DFT results

3R-CuInO<sub>2</sub> (10-10) surface, 3.8 Å thin film | PET-OMAD-S+D3(BJ) (machine-learned potential) | surface energy σ: 1.43 J/m2
K<sub>2</sub>PdAs<sub>2</sub> (100) surface [No. 63], 9.9 Å thin film | PET-MAD-S 1.6 (machine-learned potential) | surface energy σ: 0.38 J/m2
L12 Fe3Ga [Pm-3m], (111) surface, 8.4 Å film | r2SCAN meta-GGA (remark: doubtful: it includes the strain energy of another functional's geometry) | surface energy σ: 2.00 J/m2
ordered Cd<sub>0.5</sub>Hg<sub>0.5</sub>Te (11-20) surface [No. 160], 9.2 Å thin film | r2SCAN meta-GGA (remark: doubtful: it includes the strain energy of another functional's geometry) | surface energy σ: 0.20 J/m2
Li<sub>2</sub>AgGe (110) surface [No. 225], 4.4 Å thin film | DFT-LDA (remark: doubtful: it includes the strain energy of another functional's geometry) | surface energy σ: 0.82 J/m2
ordered W<sub>0.5</sub>Mo<sub>0.5</sub>Si<sub>2</sub> (100) surface [No. 12], 7.8 Å thin film | DFT-LDA | surface energy σ: 2.73 J/m2
PtNiCuAl<sub>3</sub> (110) surface [No. 99], 8.4 Å thin film | SevenNet-l3i5 (machine-learned potential) | surface energy σ: 1.02 J/m2
In<sub>2</sub>GaSb<sub>3</sub> (11-20) surface [No. 156], 4.5 Å thin film | PET-OMat-S (machine-learned potential) | surface energy σ: 0.30 J/m2
Fe<sub>2</sub>CoPd (110) surface [No. 123], 5.8 Å thin film | DFT (PBE) | surface energy σ: 1.98 J/m2
beta-Co (111) surface, 4.0 Å thin film | DFT (PBE) (remark: doubtful: it includes the strain energy of another functional's geometry) | surface energy σ: 2.05 J/m2; vs observed: Co (Fm-3m): mean surface energy = 2.282 J/m² (high temperature, near melting point)
2H-GaP (11-20) surface, 7.7 Å thin film | rSCAN (remark: doubtful: it includes the strain energy of another functional's geometry) | surface energy σ: 0.79 J/m2; vs observed: GaP (F-43m): surface energy = 2.6 J/m² (single crystal, (100) face, indentation bend fracture)
theta-TaN (11-20) surface, 7.3 Å thin film | PET-OMat-S (machine-learned potential) | surface energy σ: 2.61 J/m2
monoclinic ZrO2 [P21/c], (001) surface, 7.8 Å film | rigid-ion Morse (force field) | surface energy σ: 2.51 J/m2; vs observed: ZrO2 (monoclinic, P21/c): mean surface energy = 3.4 J/m² (surface enthalpy, anhydrous surface, averaged over facets, calorimetry on nanoparticles)
wurtzite AlSb (11-20) surface, 10.9 Å thin film | r2SCAN meta-GGA | surface energy σ: 0.59 J/m2
CoNi<sub>2</sub>Si<sub>6</sub> (10-10) surface [No. 164], 13.1 Å thin film | r2SCAN meta-GGA (remark: doubtful: it includes the strain energy of another functional's geometry) | surface energy σ: 1.77 J/m2
ordered Mg<sub>0.5</sub>Zn<sub>0.5</sub>O (100) surface [No. 31], 8.3 Å thin film | CHGNet 0.3.0+D3(BJ) (machine-learned potential) | surface energy σ: 1.33 J/m2
ordered GaP<sub>0.6</sub>As<sub>0.4</sub> (11-20) surface [No. 160], 5.9 Å thin film | r2SCAN meta-GGA | surface energy σ: 0.86 J/m2
AlN (10-10) surface, 10.8 Å thin film | DFT (PBE) | surface energy σ: 2.13 J/m2
TiAl (11-20) surface [No. 187], 7.1 Å thin film | DFT (PBE) (remark: doubtful: it includes the strain energy of another functional's geometry) | surface energy σ: 1.52 J/m2
Bi<sub>2</sub>O<sub>2</sub>S (100) surface [No. 139], 5.7 Å thin film | SevenNet-0 (machine-learned potential) | surface energy σ: 0.67 J/m2
cubic Li<sub>3</sub>Sb (110) surface, 9.3 Å thin film | TPSS (remark: doubtful: it includes the strain energy of another functional's geometry) | surface energy σ: 0.56 J/m2
GaAs (110) surface, 16.0 Å thin film | revPBE (remark: doubtful: it includes the strain energy of another functional's geometry) | surface energy σ: 0.47 J/m2; vs observed: surface energy = 0.86 J/m² (zinc-blende, (110) face)
Cu<sub>2</sub>O (111) surface [No. 224], 4.8 Å thin film | DFT-LDA | surface energy σ: 1.08 J/m2
IrO2 [P42/mnm], (100) surface, 4.5 Å film | SevenNet-0 (machine-learned potential) | surface energy σ: 1.04 J/m2
ordered Mg<sub>0.8</sub>Zn<sub>0.2</sub>O (100) surface [No. 12], 12.9 Å thin film | r2SCAN meta-GGA | surface energy σ: 3.34 J/m2
K2NiF4-type Sr<sub>2</sub>CrO<sub>4</sub> (001) surface, 18.8 Å thin film | SevenNet-l3i5 (machine-learned potential) | surface energy σ: 0.54 J/m2
CoNiSi4 [P4/mmm], (101) surface, 6.2 Å film | DFT (PBE) | surface energy σ: 1.25 J/m2
Ni<sub>2</sub>AlAs (100) surface [No. 31], 10.6 Å thin film | DFT-LDA | surface energy σ: 1.89 J/m2
γ-LiAlO<sub>2</sub> (001) surface, 4.7 Å thin film | PW91 (remark: doubtful: it includes the strain energy of another functional's geometry) | surface energy σ: 1.80 J/m2
NiAs-type SnCu (10-10) surface, 3.6 Å thin film | DFT (PBEsol) | surface energy σ: 0.81 J/m2
Re<sub>2</sub>B (101) surface [No. 140], 3.5 Å thin film | DFT-LDA | surface energy σ: 3.66 J/m2
AuInSn (110) surface [No. 107], 4.7 Å thin film | DFT (PBE) | surface energy σ: 0.38 J/m2